DFT results

Ca2 O4 Sn1 in Fd$\bar{3}$m by a search for surface states (r2SCAN) → computed reach of empty surface states into the gap 0.00 eV, computed reach of filled surface states into the gap 0.97 eV, computed part of the gap that surface states fill 0.97 eV
CsLu2Cu3Se5 in Cmcm, (010) surface by r2SCAN → surface energy 0.35 J/m2